DFT results

Q: What does PBEsol on r2SCAN geometries give for the recoil ejection of H from the surface of initially bare Si(100), with buckled dimers (p(2×2)), then modified (added HBr: 3.4 per nm²) (kick along the outward normal to the H atom, which has 1 H-Si bond to the surface and lies 0.62 Å below the highest atom, 1.18 nm² cell at 0 K) (remark: the same calculation in r2SCAN missed its lab check on differences between elements' cohesive energies)?
A: The energy cost of removing a neutral hydrogen atom with all atomic positions fixed is 3.52 eV.